First-principles data

[Boltzmann equation in r²SCAN] La₆MoO₁₂ (R3̄): share of the lattice thermal conductivity that is tunnelling between modes at 300 K by the Boltzmann equation in r2SCAN = 14.02 %, ratio of the best direction's lattice thermal conductivity to the worst's at 300 K by the Boltzmann equation in r2SCAN = 1.31, lattice thermal conductivity in its worst direction at 300 K by the Boltzmann equation in r2SCAN = 2.81 W/(m K), mean width of the phonons, as a share of their frequency, at 300 K by the Boltzmann equation in r2SCAN = 3.29 %, mean lattice thermal conductivity at 300 K by the Boltzmann equation in r2SCAN = 3.11 W/(m K)